First-principles data

SrRh<sub>3</sub>Zn<sub>2</sub> (P6/mmm)
functional: r2SCAN+rVV10
cell volume per atom: 17.2 Å^3/atom